{"compound": "Ge(100)-(2×1), with one H on each dimer atom, after replacing 1.6 H per nm² by Cl", "system": "1.28 nm² cell", "method": "RPBE//r²SCAN+rVV10", "remark": "r2SCAN+rVV10 missed its lab check on level shifts", "change in vacuum level on surface modification, aligned to the potential in the slab interior [eV]": 0.57}
{"compound": "4H-SiC(11-20), clean before adsorbing 3.7 H nm⁻²", "system": "1.07 nm² surface cell", "method": "HSE06//r²SCAN+rVV10", "remark": "r2SCAN+rVV10 missed its lab check on level shifts", "change in vacuum level on surface modification, aligned to the potential in the slab interior [eV]": -0.31}
{"compound": "restructured a-SiO2 with OH groups after adsorption of 0.7 HCl molecules per nm²", "system": "1.45 nm² surface cell", "method": "RPBE//r²SCAN+rVV10", "remark": "a rebuilt layer, which a real surface needn't reach; one patch of a glass that a learned potential made", "change in vacuum level on surface modification, aligned to the potential in the slab interior [eV]": 0.34}
{"compound": "a rearranged form of fluorinated hexagonal La2O3(0001), with F, after adsorbing 0.8 HF per nm²", "system": "1.20 nm² cell", "method": "r²SCAN+rVV10", "remark": "a rebuilt layer, which a real surface needn't reach", "change in vacuum level on surface modification, aligned to the potential in the slab interior [eV]": -0.25}
{"compound": "AlN(10-10):NH2,H (one NH2 per top Al, one H per top N) + 8.6 HCl nm⁻²", "system": "0.93 nm² surface cell", "method": "r²SCAN+rVV10", "remark": "a rebuilt layer, which a real surface needn't reach", "change in vacuum level on surface modification, aligned to the potential in the slab interior [eV]": 1.14}
{"compound": "GaN(10-10):NH2,H (one NH2 per top Ga, one H per top N) + 2.0 HCl nm⁻²", "system": "0.99 nm² surface cell", "method": "r²SCAN+rVV10", "change in vacuum level on surface modification, aligned to the potential in the slab interior [eV]": 1.00}
{"compound": "Si(111)-F surface with 10.4 nm⁻² of additional adsorbed F on top of one F per top Si atom", "system": "1.15 nm² surface cell", "method": "RPBE//r²SCAN+rVV10", "remark": "a rebuilt layer, which a real surface needn't reach; r2SCAN+rVV10 missed its lab check on level shifts", "change in vacuum level on surface modification, aligned to the potential in the slab interior [eV]": -0.32}
{"compound": "reconstructed clean β-Si3N4(0001) surface after replacement of 2.0 N atoms per nm² with 3 Br each", "system": "1.50 nm² surface cell", "method": "HSE06//r²SCAN+rVV10", "remark": "a rebuilt layer, which a real surface needn't reach", "change in vacuum level on surface modification, aligned to the potential in the slab interior [eV]": 0.28}